At the r2SCAN with HSE06 band edges level, the zinc titanium oxide Zn$_{2}$Ti$_{3}$O$_{8}$ (space group P4$_{3}$32, no. 212) shows a p-type Fermi-level pinning energy relative to the valence band maximum of 2.24 eV and an n-type doping limit (E$_{CBM}$ − E$_{F}$) of 0.06 eV.
At the DFT-r2SCAN level, a (010)-oriented surface of calcium iridium oxide Ca$_{3}$IrO$_{6}$ (space group P2$_{1}$/c, no. 14) (O termination above O, from the bulk band edges) shows a valence band maximum below the vacuum level of 5.72 eV.
According to r2SCAN+rVV10, a (210)-oriented surface of indium aluminum antimonide In$_{3}$AlSb$_{4}$ (space group P$\bar{4}$3m, no. 215) (Sb termination above 2 In, from the bulk band edges) has an electron affinity of 3.86 eV.
According to DFT-HSE06, a (11$\bar{2}$0)-oriented surface of strontium molybdenum oxide Sr$_{3}$MoO$_{6}$ (space group R$\bar{3}$, no. 148) (O (out of SrO$_{2}$) termination above 2 Sr, from the bulk band edges) has a valence band maximum below the vacuum level of 5.11 eV.
At the r2SCAN+rVV10 with HSE06 band edges level, a zirconium-on-lanthanum substitution in SrLaAgSe$_{2}$S (space group Cmcm, no. 63) (remark: further charges may be stable) shows a ZPL for capture of a valence-band hole (initial charge state 0) of 1.71 eV, a lattice reorganization energy λ (h⁺ capture, initial q = 0) of 0.38 eV, a mean phonon energy ħω for hole capture at q = 0 of 19 meV, a lower bound on the Huang–Rhys factor S for hole capture in charge state 0 of 19.6, a crossing-point barrier for nonradiative multiphonon hole capture by the center in charge state 0 of 1.17 eV and a peak photon energy emitted if hole capture by the 0 charge state is radiative of 1.33 eV.
At the DFT-HSE06 level, F on S's site in Ta2PdS6 (space group C2/m) (site 4i at 0.34 0 0.46) shows a transition level ε(1+/0) measured from the VBM of 0.29 eV and a transition level ε(1+/0) measured down from the CBM of 0.02 eV.
According to r2SCAN with HSE06 band edges, F on O's site in CaPdP2O7 (space group Imma) (site 8h at 0 0.06 0.7, in the growth that favours it most) has a defect formation energy at the valence band maximum (q = +1) of 0.34 eV and a defect formation energy at the valence band maximum (q = 0) of 1.54 eV.
At the DFT-r2SCAN level, a (001)-oriented surface of syngenite (K$_{2}$Ca(SO$_{4}$)$_{2}$·H$_{2}$O) (O termination above O and S, from the bulk band edges) shows an electron affinity of 0.81 eV.
According to r2SCAN with HSE06 band edges, a germanium monovacancy in LiGeSe$_{2}$ (space group P$\bar{1}$, no. 2) (site 2i at 0.07 0.62 0.95, in the growth that favours it most) (remark: further charges may be stable) has a defect formation energy E^f for a mid-gap Fermi level of 1.29 eV.
At the DFT-r2SCAN level, Hf$_{2}$CN (10$\bar{1}$4) (space group R$\bar{3}$m, no. 166) (Hf$_{2}$CN termination above Hf$_{2}$CN) shows a work function Φ of 2.67 eV.
At the r2SCAN+rVV10 level, CuAu-I InAlAs$_{2}$ (001) (a half layer of In termination above As, from the bulk band edges) shows an electron affinity of 3.61 eV.
At the DFT-r2SCAN level, a boron-on-aluminum substitution adjacent to a boron-on-aluminum substitution in aluminum nitride AlN shows a transition level ε(1+/0) measured from the VBM of 0.82 eV.
At the DFT-HSE06 level, a hydrogen interstitial in gallium arsenide GaAs shows a total spin moment for q = +1 of 0 μ_B and a total spin moment for q = -1 of 0 μ_B.
At the DFT-HSE06 level, SnP$_{2}$O$_{7}$ (1$\bar{1}$0) (space group P$\bar{1}$, no. 2) (O termination above O and PO, from the bulk band edges) shows a valence band maximum below the vacuum level of 10.46 eV.
At the DFT-r2SCAN level, a (010)-oriented surface of lutetium bismuth oxide LuBiO$_{3}$ (space group Pnma, no. 62) (a half layer of BiO termination above O) shows an empty surface state depth below E$_{C}$ of 0.13 eV and a tensile surface stress τ averaged over in-plane directions of 1.5 N/m.
According to r2SCAN with HSE06 band edges, Co on Zn's site in Sr2ZnPdO5 (space group Cmc21) (remark: further charges may be stable) has an unpaired electron number in the q = +1 state of 4 and an unpaired electron number in the q = 0 state of 3.
At the r2SCAN with HSE06 band edges level, interstitial O in Bi4V2O11 (space group P-1) (remark: further charges may be stable) shows a zero-phonon energy for electron capture at a centre of charge +1 of 2.31 eV, a lattice relaxation energy for electron capture by the +1 charge state of 0.61 eV, an average phonon energy ⟨ħω⟩ for electron trapping at a defect of charge +1 of 75 meV, a classical nonradiative multiphonon (NMP) barrier for electron capture in charge state +1 of 1.17 eV, an emission peak energy for radiative electron capture in charge state +1 of 1.70 eV and a full width at half maximum of the emission band at 300 K for electron capture at charge +1 of 0.53 eV.
According to DFT-r2SCAN, γ-Cu$_{2}$V$_{2}$O$_{7}$ (001) (a half layer of Cu termination above O, 2 O and V) has a magnetization integrated within the sphere around each topmost Cu atom of 0.58 μ_B.
At the r2SCAN with HSE06 band edges level, a sulfur-on-fluorine substitution in PbFCl-type SrClF shows a transition level ε(0/1−) measured from the VBM of 3.27 eV and a transition level ε(0/1−) measured down from the CBM of 4.10 eV.
At the DFT-r2SCAN level, hcp Sc (10$\bar{1}$1) (Sc termination above Sc) shows a surface energy of 1.27 J/m².
At the r2SCAN with HSE06 band edges level, a sodium-on-zirconium substitution in zirconium oxide ZrO$_{2}$ (space group Pca2$_{1}$, no. 29) (in the growth that favours it most) (remark: further charges may be stable) shows a defect formation energy at the valence band maximum (q = 0) of 4.83 eV, a defect formation energy at the valence band maximum (q = -1) of 5.89 eV, a defect formation energy at the valence band maximum (q = -2) of 7.43 eV and a defect formation energy at the valence band maximum (q = -3) of 8.69 eV.
At the r2SCAN with HSE06 band edges level, a hydrogen interstitial in Cu$_{2}$CdSiTe$_{2}$S$_{2}$ (space group Fmm2, no. 42) (in the growth that favours it most) shows a defect formation energy at the valence band maximum (q = +1) of 1.16 eV and a defect formation energy at the valence band maximum (q = -1) of 2.29 eV.
According to r2SCAN+rVV10, AgPb4O4Cl (space group P4/n) has a shortest Pb–O bond length of 2.22 Å, a shortest Ag–O bond length of 2.46 Å and a shortest Ag–Cl bond length of 2.54 Å.
At the r2SCAN+rVV10 level, Ba$_{6}$Te$_{2}$Se$_{3}$S (100) (space group C2/m, no. 12) (Ba$_{2}$TeSe termination above Ba$_{2}$SeS, from the bulk band edges) shows an electron affinity of 2.72 eV.
According to DFT-HSE06, a (010)-oriented surface of magnesium indium fluoride MgIn$_{2}$F$_{4}$ (space group C2/c, no. 15) (2 In termination above 2 F and MgF$_{2}$, from the bulk band edges) has an electron affinity of 2.65 eV.
At the PBE0 level, Hf on La's site next to a vacancy of La in hexagonal La2O3 (space group P-3m1) (remark: the host may rearrange around v_La(0)) shows an E$_{bind}$ ((Hf$_\text{La}$-V$_\text{La}$)[1+] formed from Hf$_\text{La}$[1+] + V$_\text{La}$[0], positive = bound) of 0.55 eV.
According to DFT-r2SCAN, a neutral oxygen monovacancy in copper rhodium oxide CuRh$_{2}$O$_{4}$ (space group I4$_{1}$/amd, no. 141) (O-rich) has a defect formation enthalpy ΔH$_{f}$ of 2.91 eV.
At the r2SCAN+rVV10 level, a (001)-oriented surface of silver phosphide AgP$_{15}$ (space group P$\bar{1}$, no. 2) (P termination above 2 P, 2 P, P and P) shows a surface energy of 0.21 J/m².
At the DFT-r2SCAN level, thortveitite-type Zn$_{2}$V$_{2}$O$_{7}$ (021) (O termination above O, from the bulk band edges) shows an electron affinity of 5.60 eV.
According to DFT-r2SCAN, chalcopyrite BeGeN$_{2}$ (110) (BeGeN$_{2}$ termination above BeGeN$_{2}$, from the bulk band edges) has an electron affinity of 2.76 eV.
At the r2SCAN+rVV10 with HSE06 band edges level, an indium-on-cadmium substitution in Cd$_{5}$SeS$_{4}$ (space group R3m, no. 160) (site 3a at 0 0 0, in the growth that favours it most) shows a defect formation energy E^f for a mid-gap Fermi level of -0.52 eV.
According to r2SCAN with HSE06 band edges, a fluorine monovacancy in Ba$_{3}$Sc(CO$_{3}$)F$_{7}$ (space group Cmcm, no. 63) (site 16h at 0.12 0.24 0.5, in the growth that favours it most) has a defect formation energy E^f for a mid-gap Fermi level of 0.47 eV.